Computed values

r2SCAN predicts that an O atom (bonded to 1 In, 1 Ga and 1 Zn; to 1 In, 2 Ga and 1 Zn without the defect; 2.42 Å from the defect) at an O vacancy (charge +2; the missing O was bonded to 2 In and 1 Zn; nearest metals Zn at 2.4 Å, Zn at 2.8 Å, In at 2.9 Å, Ga at 3.9 Å and Zn at 4.0 Å) in InGaZnO₄ in a low-density amorphous state at 4.75 g/cm³ (remark: not checked against measurements; a learned potential made the glass; includes a lasting rearrangement of the glass; without the cell's charged background, about 0.2 eV higher per unit of positive charge; with the core hole its sign may differ) has a ΔEB(O 1s, initial state) with respect to the pristine-film O average of 0.25 eV and an initial-state chemical shift of the O 1s XPS binding energy from the same atom's defect-free value of -0.40 eV.
r2SCAN gives an O atom (bonded to 1 In and 2 Zn; 3.73 Å from the defect) at an O vacancy (charge +2; the missing O was bonded to 1 In and 2 Zn; nearest metals In at 2.4 Å, Zn at 2.4 Å, Zn at 2.7 Å, In at 3.6 Å and In at 3.7 Å) in amorphous ternary oxide containing indium and zinc in a mole ratio of 5 to 1 (remark: not checked against measurements; a learned potential made the glass; without the cell's charged background, about 0.2 eV higher per unit of positive charge; with the core hole its sign may differ) a ΔEB(O 1s, initial state) with respect to the pristine-film O average of 0.04 eV and an initial-state chemical shift of the O 1s XPS binding energy from the same atom's defect-free value of 0.58 eV.
r2SCAN gives an O atom (bonded to 1 In, 1 Ga and 1 Zn; 2.76 Å from the defect) at an O vacancy holding one H (charge +1; as H on metal; the missing O was bonded to 3 Ga; nearest metals Ga at 1.8 Å, Ga at 2.0 Å, Ga at 2.1 Å, Ga at 2.8 Å and Ga at 3.4 Å) in amorphous phase of In-Ga-Zn-O with 1:4:1 cation stoichiometry (remark: not checked against measurements; a learned potential made the glass; without the cell's charged background, about 0.2 eV higher per unit of positive charge; with the core hole its sign may differ) a ΔEB(O 1s, initial state) with respect to the pristine-film O average of -0.51 eV and an initial-state chemical shift of the O 1s XPS binding energy from the same atom's defect-free value of -0.05 eV.
r2SCAN predicts that an O atom (bonded to 4 In; 2.85 Å from the defect) at an O vacancy holding one H (charge +1; as H on metal; the missing O was bonded to 3 In; nearest metals In at 2.0 Å, In at 2.1 Å, In at 2.2 Å, In at 3.2 Å and Ga at 3.6 Å) in amorphous phase of In-Ga-Zn-O with 3:1:1 cation stoichiometry (remark: not checked against measurements; a learned potential made the glass; without the cell's charged background, about 0.2 eV higher per unit of positive charge; with the core hole its sign may differ) has a ΔEB(O 1s, initial state) with respect to the pristine-film O average of 0.00 eV and an initial-state chemical shift of the O 1s XPS binding energy from the same atom's defect-free value of 0.21 eV.
r2SCAN predicts that an O atom (bonded to 4 Zn; 2.47 Å from the defect) at interstitial H (charge +1; as a hydroxyl; nearest metals Zn at 2.3 Å, Zn at 2.4 Å, Zn at 2.5 Å, Zn at 2.7 Å and Zn at 2.7 Å) in amorphous ternary oxide containing gallium and zinc in a mole ratio of 1 to 5 (remark: not checked against measurements; a learned potential made the glass; includes a lasting rearrangement of the glass; without the cell's charged background, about 0.2 eV higher per unit of positive charge; with the core hole its sign may differ) has a ΔEB(O 1s, initial state) with respect to the pristine-film O average of -0.18 eV and an initial-state chemical shift of the O 1s XPS binding energy from the same atom's defect-free value of 0.02 eV.
r2SCAN predicts that an O atom (bonded to 1 In, 1 Ga and 1 Zn; 3.00 Å from the defect) at an O vacancy (charge 0; the missing O was bonded to 2 In and 1 Ga; nearest metals Ga at 1.6 Å, In at 1.7 Å, In at 2.2 Å, Zn at 2.7 Å and Ga at 2.7 Å) in amorphous phase of In-Ga-Zn-O with 1:3:2 cation stoichiometry (remark: not checked against measurements; a learned potential made the glass; with the core hole its sign may differ) has a ΔEB(O 1s, initial state) with respect to the pristine-film O average of -0.30 eV and an initial-state chemical shift of the O 1s XPS binding energy from the same atom's defect-free value of -0.23 eV.
r2SCAN gives an O atom (bonded to 1 In, 1 Ga and 2 Zn; 2.89 Å from the defect) at an O vacancy (charge +2; the missing O was bonded to 1 Ga and 2 Zn; nearest metals Zn at 1.9 Å, Ga at 2.4 Å, Zn at 2.5 Å, Ga at 2.8 Å and Zn at 3.6 Å) in amorphous In-Ga-Zn oxide (In:Ga:Zn = 1:3:6) (remark: not checked against measurements; a learned potential made the glass; without the cell's charged background, about 0.2 eV higher per unit of positive charge; with the core hole its sign may differ) a ΔEB(O 1s, initial state) with respect to the pristine-film O average of 0.61 eV and an initial-state chemical shift of the O 1s XPS binding energy from the same atom's defect-free value of 0.15 eV.
r2SCAN predicts that an O atom (bonded to 3 In; 3.94 Å from the defect) at interstitial H (charge +1; as a hydroxyl; nearest metals Zn at 2.3 Å, In at 2.6 Å, In at 2.6 Å, Zn at 2.6 Å and In at 3.0 Å) in amorphous phase of In-Ga-Zn-O with 4:2:3 cation stoichiometry (remark: not checked against measurements; a learned potential made the glass; the structure isn't a minimum in HSE06; includes a lasting rearrangement of the glass; without the cell's charged background, about 0.2 eV higher per unit of positive charge; with the core hole its sign may differ) has a ΔEB(O 1s, initial state) with respect to the pristine-film O average of -0.31 eV and an initial-state chemical shift of the O 1s XPS binding energy from the same atom's defect-free value of 0.14 eV.
r2SCAN gives an O atom (bonded to 3 In and 1 Zn; 3.05 Å from the defect) at interstitial H (charge -1; as a hydroxyl; nearest metals In at 2.4 Å, Zn at 2.5 Å, In at 2.5 Å, In at 2.8 Å and In at 2.9 Å) in amorphous phase of In-Ga-Zn-O with 4:1:1 cation stoichiometry (remark: not checked against measurements; a learned potential made the glass; metals trap two of the electrons, and in HSE06 such forms are almost never as stable as charge +1; includes a lasting rearrangement of the glass; without the cell's charged background, about 0.2 eV higher per unit of positive charge; with the core hole its sign may differ) a ΔEB(O 1s, initial state) with respect to the pristine-film O average of 0.13 eV and an initial-state chemical shift of the O 1s XPS binding energy from the same atom's defect-free value of 0.05 eV.
r2SCAN predicts that an O atom (bonded to 2 In and 1 Ga; 2.24 Å from the defect) at interstitial H (charge +1; as a hydroxyl; nearest metals In at 2.6 Å, In at 2.6 Å, In at 2.9 Å, In at 3.2 Å and Ga at 3.4 Å) in amorphous In-Ga oxide (In:Ga = 2:1) (remark: not checked against measurements; a learned potential made the glass; without the cell's charged background, about 0.2 eV higher per unit of positive charge; with the core hole its sign may differ) has a ΔEB(O 1s, initial state) with respect to the pristine-film O average of -0.19 eV and an initial-state chemical shift of the O 1s XPS binding energy from the same atom's defect-free value of 0.17 eV.
r2SCAN predicts that an O atom (bonded to 3 In and 1 Ga; 3.09 Å from the defect) at an O vacancy holding one H (charge -1; as H on metal; the missing O was bonded to 3 In and 1 Ga; nearest metals Ga at 1.3 Å, In at 1.7 Å, In at 2.6 Å, In at 2.6 Å and In at 3.7 Å) in amorphous ternary oxide containing indium and gallium in a mole ratio of 3 to 1 (remark: not checked against measurements; a learned potential made the glass; metals trap two of the electrons, and in HSE06 such forms are almost never as stable as charge +1; without the cell's charged background, about 0.2 eV higher per unit of positive charge; with the core hole its sign may differ) has a ΔEB(O 1s, initial state) with respect to the pristine-film O average of 0.60 eV and an initial-state chemical shift of the O 1s XPS binding energy from the same atom's defect-free value of 0.06 eV.
r2SCAN gives an O atom (bonded to 3 Ga; 3.85 Å from the defect) at interstitial H (charge -1; as a hydroxyl; nearest metals Ga at 2.6 Å, Ga at 2.6 Å, Ga at 2.8 Å, Ga at 2.8 Å and Ga at 2.9 Å) in amorphous Ga2O3 (remark: not checked against measurements; a learned potential made the glass; metals trap two of the electrons, and in HSE06 such forms are almost never as stable as charge +1; without the cell's charged background, about 0.2 eV higher per unit of positive charge; with the core hole its sign may differ) a ΔEB(O 1s, initial state) with respect to the pristine-film O average of 0.20 eV and an initial-state chemical shift of the O 1s XPS binding energy from the same atom's defect-free value of 0.10 eV.
r2SCAN gives an O atom (bonded to 2 Ga and 1 Zn; 2.57 Å from the defect) at interstitial H (charge +1; as a hydroxyl; nearest metals Ga at 2.4 Å, Zn at 2.5 Å, Zn at 2.6 Å, Ga at 2.8 Å and Zn at 3.1 Å) in amorphous ternary oxide containing gallium and zinc in a mole ratio of 1 to 2 (remark: not checked against measurements; a learned potential made the glass; without the cell's charged background, about 0.2 eV higher per unit of positive charge; with the core hole its sign may differ) a ΔEB(O 1s, initial state) with respect to the pristine-film O average of 0.38 eV and an initial-state chemical shift of the O 1s XPS binding energy from the same atom's defect-free value of 0.15 eV.
r2SCAN gives an O atom (bonded to 2 In and 2 Zn; 2.48 Å from the defect) at an O vacancy holding one H (charge -1; as H on metal; the missing O was bonded to 2 In, 1 Ga and 1 Zn; nearest metals Ga at 1.9 Å, Zn at 1.9 Å, In at 2.1 Å, In at 2.3 Å and In at 3.7 Å) in amorphous phase of In-Ga-Zn-O with 3:1:2 cation stoichiometry (remark: not checked against measurements; a learned potential made the glass; metals trap two of the electrons, and in HSE06 such forms are almost never as stable as charge +1; without the cell's charged background, about 0.2 eV higher per unit of positive charge; with the core hole its sign may differ) a ΔEB(O 1s, initial state) with respect to the pristine-film O average of -0.16 eV and an initial-state chemical shift of the O 1s XPS binding energy from the same atom's defect-free value of -0.04 eV.
r2SCAN gives an O atom (bonded to 2 In, 1 Ga and 1 Zn; 2.47 Å from the defect) at interstitial H (charge -1; as H on metal; nearest metals Ga at 1.7 Å, In at 1.9 Å, Zn at 2.7 Å, In at 3.1 Å and Zn at 3.2 Å) in amorphous phase of In-Ga-Zn-O with 1:1:2 cation stoichiometry (remark: not checked against measurements; a learned potential made the glass; usually not the lowest form at this charge; without the cell's charged background, about 0.2 eV higher per unit of positive charge; with the core hole its sign may differ) a ΔEB(O 1s, initial state) with respect to the pristine-film O average of 0.11 eV and an initial-state chemical shift of the O 1s XPS binding energy from the same atom's defect-free value of 0.04 eV.
r2SCAN gives an O atom (bonded to 2 Ga and 1 Zn; 3.41 Å from the defect) at an O vacancy (charge +2; the missing O was bonded to 2 Ga and 1 Zn; nearest metals Zn at 1.6 Å, Ga at 2.4 Å, Ga at 2.7 Å, Zn at 3.5 Å and Ga at 3.5 Å) in amorphous phase of In-Ga-Zn-O with 2:3:1 cation stoichiometry (remark: not checked against measurements; a learned potential made the glass; without the cell's charged background, about 0.2 eV higher per unit of positive charge; with the core hole its sign may differ) a ΔEB(O 1s, initial state) with respect to the pristine-film O average of 0.23 eV and an initial-state chemical shift of the O 1s XPS binding energy from the same atom's defect-free value of 0.38 eV.
r2SCAN predicts that an O atom (bonded to 3 In and 1 Ga; 2.67 Å from the defect) at interstitial H (charge -1; as H on metal; nearest metals In at 1.8 Å, In at 2.1 Å, Ga at 3.3 Å, Zn at 3.4 Å and In at 3.6 Å) in amorphous phase of In-Ga-Zn-O with 2:2:1 cation stoichiometry (remark: not checked against measurements; a learned potential made the glass; usually not the lowest form at this charge; without the cell's charged background, about 0.2 eV higher per unit of positive charge; with the core hole its sign may differ) has a ΔEB(O 1s, initial state) with respect to the pristine-film O average of -0.51 eV and an initial-state chemical shift of the O 1s XPS binding energy from the same atom's defect-free value of -0.59 eV.
r2SCAN predicts that an O atom (bonded to 2 In and 1 Ga; 2.96 Å from the defect) at an O vacancy holding one H (charge +1; as H on metal; the missing O was bonded to 3 In and 1 Ga; nearest metals In at 2.0 Å, Ga at 2.0 Å, In at 2.7 Å, In at 3.3 Å and Ga at 3.6 Å) in amorphous In-Ga-Zn oxide (In:Ga:Zn = 2:1:1) (remark: not checked against measurements; a learned potential made the glass; without the cell's charged background, about 0.2 eV higher per unit of positive charge; with the core hole its sign may differ) has a ΔEB(O 1s, initial state) with respect to the pristine-film O average of 0.43 eV and an initial-state chemical shift of the O 1s XPS binding energy from the same atom's defect-free value of 0.42 eV.
r2SCAN gives an O atom (bonded to 2 In and 3 Zn; 3.41 Å from the defect) at interstitial H (charge -1; as a hydroxyl; nearest metals Zn at 2.5 Å, Zn at 2.5 Å, Zn at 2.6 Å, Zn at 2.6 Å and In at 2.7 Å) in amorphous In-Zn oxide (In:Zn = 1:2) (remark: not checked against measurements; a learned potential made the glass; it may ionize in a larger cell; metals trap two of the electrons, and in HSE06 such forms are almost never as stable as charge +1; without the cell's charged background, about 0.2 eV higher per unit of positive charge; with the core hole its sign may differ) a ΔEB(O 1s, initial state) with respect to the pristine-film O average of -0.30 eV and an initial-state chemical shift of the O 1s XPS binding energy from the same atom's defect-free value of -0.32 eV.
r2SCAN predicts that an O atom (bonded to 3 In and 1 Zn; 3.24 Å from the defect) at an O vacancy holding one H (charge -1; as H on metal; the missing O was bonded to 4 In; nearest metals In at 2.2 Å, In at 2.4 Å, In at 2.5 Å, In at 2.6 Å and In at 2.6 Å) in amorphous In-Ga-Zn oxide (In:Ga:Zn = 10:1:1) (remark: not checked against measurements; a learned potential made the glass; it may ionize in a larger cell; metals trap two of the electrons, and in HSE06 such forms are almost never as stable as charge +1; without the cell's charged background, about 0.2 eV higher per unit of positive charge; with the core hole its sign may differ) has a ΔEB(O 1s, initial state) with respect to the pristine-film O average of 0.63 eV and an initial-state chemical shift of the O 1s XPS binding energy from the same atom's defect-free value of 0.10 eV.
r2SCAN gives an O atom (bonded to 3 In and 1 Zn; 3.63 Å from the defect) at an O vacancy (charge +2; the missing O was bonded to 1 In and 4 Zn; nearest metals Zn at 2.0 Å, Zn at 2.0 Å, In at 2.3 Å, Zn at 2.8 Å and Zn at 2.9 Å) in amorphous In-Zn oxide (In:Zn = 1:3) (remark: not checked against measurements; a learned potential made the glass; without the cell's charged background, about 0.2 eV higher per unit of positive charge; with the core hole its sign may differ) a ΔEB(O 1s, initial state) with respect to the pristine-film O average of 0.01 eV and an initial-state chemical shift of the O 1s XPS binding energy from the same atom's defect-free value of -0.17 eV.
r2SCAN gives an O atom (bonded to 2 In and 2 Zn; 2.65 Å from the defect) at an O vacancy holding one H (charge -1; as H on metal; the missing O was bonded to 1 In and 3 Zn; nearest metals Zn at 1.6 Å, Zn at 1.8 Å, In at 2.0 Å, Zn at 2.2 Å and Zn at 3.1 Å) in amorphous phase of In-Ga-Zn-O with 5:1:6 cation stoichiometry (remark: not checked against measurements; a learned potential made the glass; it may ionize in a larger cell; metals trap two of the electrons, and in HSE06 such forms are almost never as stable as charge +1; without the cell's charged background, about 0.2 eV higher per unit of positive charge; with the core hole its sign may differ) a ΔEB(O 1s, initial state) with respect to the pristine-film O average of -0.32 eV and an initial-state chemical shift of the O 1s XPS binding energy from the same atom's defect-free value of -0.16 eV.
r2SCAN predicts that an O atom (bonded to 4 In; 3.21 Å from the defect) at an O vacancy holding one H (charge -1; as H on metal; the missing O was bonded to 3 In and 1 Zn; nearest metals Zn at 1.8 Å, In at 1.8 Å, In at 2.2 Å, Zn at 2.9 Å and In at 3.2 Å) in amorphous ternary oxide containing indium and zinc in a mole ratio of 2 to 1 (remark: not checked against measurements; a learned potential made the glass; it may ionize in a larger cell; metals trap two of the electrons, and in HSE06 such forms are almost never as stable as charge +1; without the cell's charged background, about 0.2 eV higher per unit of positive charge; with the core hole its sign may differ) has a ΔEB(O 1s, initial state) with respect to the pristine-film O average of -0.07 eV and an initial-state chemical shift of the O 1s XPS binding energy from the same atom's defect-free value of 0.12 eV.
r2SCAN gives an O atom (bonded to 2 In and 2 Zn; 3.94 Å from the defect) at an O vacancy holding two H (charge +2; as one H on metal and a hydroxyl; the missing O was bonded to 4 In; nearest metals In at 2.0 Å, In at 2.1 Å, In at 2.4 Å, In at 2.6 Å and In at 3.5 Å) in amorphous ternary oxide containing indium and zinc in a mole ratio of 1 to 1 (remark: not checked against measurements; a learned potential made the glass; without the cell's charged background, about 0.2 eV higher per unit of positive charge; with the core hole its sign may differ) a ΔEB(O 1s, initial state) with respect to the pristine-film O average of 0.51 eV and an initial-state chemical shift of the O 1s XPS binding energy from the same atom's defect-free value of 0.09 eV.
r2SCAN predicts that an O atom (bonded to 1 In and 2 Ga; to 2 Ga without the defect; 2.81 Å from the defect) at an O vacancy (charge 0; the missing O was bonded to 2 In and 2 Ga; nearest metals Ga at 1.5 Å, In at 1.9 Å, In at 2.3 Å, Ga at 2.5 Å and Ga at 3.4 Å) in amorphous ternary oxide containing indium and gallium in a mole ratio of 1 to 2 (remark: not checked against measurements; a learned potential made the glass; with the core hole its sign may differ) has a ΔEB(O 1s, initial state) with respect to the pristine-film O average of -0.55 eV and an initial-state chemical shift of the O 1s XPS binding energy from the same atom's defect-free value of -0.24 eV.
r2SCAN gives an O atom (bonded to 2 Ga and 1 Zn; 3.93 Å from the defect) at an O vacancy (charge 0; the missing O was bonded to 3 Ga; nearest metals Ga at 1.6 Å, Ga at 1.6 Å, Ga at 2.3 Å, Ga at 3.3 Å and Ga at 3.7 Å) in amorphous ternary oxide containing gallium and zinc in a mole ratio of 5 to 1 (remark: not checked against measurements; a learned potential made the glass; with the core hole its sign may differ) a ΔEB(O 1s, initial state) with respect to the pristine-film O average of 0.21 eV and an initial-state chemical shift of the O 1s XPS binding energy from the same atom's defect-free value of 0.02 eV.
PBEsol on HSE06 geometries gives the model's only O atom bonded to three In in the amorphous InGaZnO4 in a stack of amorphous HfO₂ film on amorphous InGaZnO₄ (remark: atoms' shifts narrowly missed their lab check; one small model of the interface) an O 1s initial-state CLS with respect to the average line position in the a-InGaZnO₄ interior of -0.13 eV.